{"formula": "a shorted capacitor of polar (Pca21) Hf0.5Zr0.5O2 (001) between Ti-ended TiN(111) electrodes", "case": "8 cation planes thick, ordered alloy, rock-salt TiN strained to fit the film, abrupt single-domain model, polarization counted from cubic fluorite, with 1/2 N added for each outermost cation at its top interface, polarized away from the top interface", "xc": "PBEsol on r²SCAN+rVV10 geometries", "remark": "not checked against measurements; the film became distorted at an interface", "out-of-plane electric field Ez inside the film (negative if antiparallel to P) [MV/cm]": -4.3}
{"formula": "shorted capacitor of tetragonal (P4mm) PbTiO3 (001) on SrO-ended SrRuO3(001) and under Ag(001)", "case": "TiO2-ended film 17 cation planes thick, cubic perovskite SrRuO3 and fcc Ag in-plane matched to the film, abrupt single-domain, down-polarized state reached by spontaneous switching from up", "xc": "LDA on r²SCAN+rVV10 geometries", "remark": "not checked against measurements; the top electrode is strained by up to 5.0%; sensitive to the k-mesh; carriers spilled into the film in r2SCAN+rVV10, so barriers and fields reflect a pinned band edge, not the interface", "out-of-plane electric field Ez inside the film (negative if antiparallel to P) [MV/cm]": -3.2}
{"formula": "a shorted capacitor of tetragonal (P4mm) PbZr0.5Ti0.5O3 (001) between Cr(001) electrodes", "case": "16 cation planes thick, ending in (Zr,Ti)O2 below and PbO above, ordered alloy, bcc Cr strained to fit the film, abrupt single-domain model, polarized toward the top interface", "xc": "RPBE on r²SCAN+rVV10 geometries", "remark": "not checked against measurements; sensitive to spin; a band edge may be pinned at the Fermi level", "out-of-plane electric field Ez inside the film (negative if antiparallel to P) [MV/cm]": -0.5}
{"formula": "Co(0001)/w-ZnO(0001)/Co(0001) junction in short circuit", "case": "8 cation monolayers, hcp Co strained to match the film in-plane, atomically abrupt single-domain model", "xc": "r²SCAN+rVV10", "remark": "not checked against measurements; an electrode reconstructed; carriers spilled into the film in r2SCAN+rVV10, so barriers and fields reflect a pinned band edge, not the interface", "out-of-plane electric field Ez inside the film (negative if antiparallel to P) [MV/cm]": 5.5}
{"formula": "Ru(0001)/w-Al0.67Sc0.33N(0001)/Ru(0001) junction in short circuit", "case": "8 cation planes thick, ordered alloy with zigzag chains of the rarer cation, hcp Ru strained to fit the film, abrupt single-domain model, with 2/3 N added for each outermost cation at its top interface, polarized away from the top interface", "xc": "TASK on r²SCAN+rVV10 geometries", "remark": "not checked against measurements", "out-of-plane electric field Ez inside the film (negative if antiparallel to P) [MV/cm]": -5.3}
{"formula": "a shorted capacitor of wurtzite Zn0.67Mg0.33O (0001) between Zr-ended ZrN(111) electrodes", "case": "8 cation planes thick, ordered alloy with zigzag chains of the rarer cation, rock-salt ZrN strained to fit the film, single domain", "xc": "r²SCAN+rVV10", "remark": "not checked against measurements; an interface reacted; carriers spilled into the film in r2SCAN+rVV10, so barriers and fields reflect a pinned band edge, not the interface", "out-of-plane electric field Ez inside the film (negative if antiparallel to P) [MV/cm]": -4.8}
{"formula": "short-circuited ZrB2/wz-Al0.75Y0.25N/ZrB2 heterostructure (Zr-terminated electrodes, all layers (0001)-oriented)", "case": "single-domain ordered alloy film of 8 cation planes, less abundant cation in zigzag chains, atomically sharp contacts to AlB2-type ZrB2 strained to the film", "xc": "PBEsol on r²SCAN+rVV10 geometries", "remark": "not checked against measurements; the electrode is strained by up to 5.6%; carriers spilled into the film in r2SCAN+rVV10, so barriers and fields reflect a pinned band edge, not the interface", "out-of-plane electric field Ez inside the film (negative if antiparallel to P) [MV/cm]": 10.7}
{"formula": "polar orthorhombic ZrO2(111) thin film (space group Pca2_1) with palladium (111) top and bottom electrodes shorted together", "case": "tFE = 6 cation layers, Pd (fcc) strained to the FE, abrupt interfaces, single domain, P referenced to Fm-3m fluorite", "xc": "LDA on r²SCAN+rVV10 geometries", "remark": "not checked against measurements", "out-of-plane electric field Ez inside the film (negative if antiparallel to P) [MV/cm]": -1.0}